Formula; Space group; Theory; net spin moment [Bohr magnetons per atom]
RbIn3; P4/mmm; DFT (r2SCAN); 0.0
MoSn3As6; R-3m; r2SCAN+rVV10; 0.0